Simulation summary

Compound  Symmetry  Case  Functional  Remark  Result  experimental value
CaAuAs  P-6m2  +4.5% uniaxial strain along [1-100], other dimensions held  r2SCAN  without LO-TO splitting  highest phonon wavenumber at q = 0 (without LO–TO splitting) 158 1/cm  -
monoclinic intermetallic Au8Mn3Cu  C2/m  -  PBEsol  -  V/N 15.8 Å3/atom  -
MgCuAl  Imma  -  vdW-DF2  -  N(E) within ~0.2 eV of E_F 0.275 states/eV per atom; isotropic shear modulus μ (Hill approximation) 35.52 GPa; VRH Young's modulus 91.05 GPa; Poisson's ratio (Voigt–Reuss–Hill average) 0.282; longitudinal sound velocity v_l (polycrystalline) 5.525 km s⁻¹; speed of sound (shear waves, polycrystal) 3.046 km s⁻¹  -
tetragonal barium radium lead fluoride BaRaPb2F8  P4/mmm  -  PBE0-1/3+SOC  -  V/N 19.0 Å3/atom  -
monoclinic SnGe2S6  C2/c  -  PBEsol  -  lowest optical phonon frequency at Γ (imaginary shown as negative) 45.11 1/cm; average high-frequency dielectric constant 6.599; isotropically averaged refractive index n(λ → ∞) 2.569  -
rhombohedral intermetallic BaCu2In  R-3m  -  HSE06  -  bulk modulus B_0 43 GPa  -
rhombohedral FeF3  -  -  HSE06  not the ground state  theoretical density 3.471 g/cm^3; ⟨d_NN⟩ 1.936 Å; a-axis length 5.283 Å; unit-cell parameter c 13.40 Å; Fe–neighbour distance averaged over the 6 closest atoms 1.936 Å  density 3.52 g/cm³ (293 K), a = 5.196, c = 13.33 Å (VF3 type)
monoclinic magnesium mercury oxide Mg2HgO3  C2/c  -  r2SCAN  -  theoretical density 7.351 g/cm^3; ⟨d_NN⟩ 2.111 Å; a-axis length 5.604 Å; unit-cell edge length b 9.408 Å; unit-cell parameter c 5.489 Å; conventional-cell β 111.9 degrees  -